Calculated properties

compound, system, theory, remark, ΔBE(Zn 2p) relative to the Zn mean in the defect-free film [eV]
InGaZnO4 in the amorphous phase, "Zn atom (neighbours O at 1.94, 1.94, 1.95 and 1.98 Å; nearest metal Zn at 3.03 Å; 2.07 Å from the defect) at an O vacancy (charge +2; the missing O was bonded to 1 In, 1 Ga and 1 Zn; nearest metals In at 1.7 Å, Zn at 2.1 Å, Zn at 3.0 Å, Ga at 3.1 Å and Ga at 3.4 Å)", HSE06 ΔSCF on r2SCAN geometries, "not checked against measurements; a learned potential made the glass; includes a lasting rearrangement of the glass; without the cell's charged background, about 0.2 eV higher per unit of positive charge", -0.75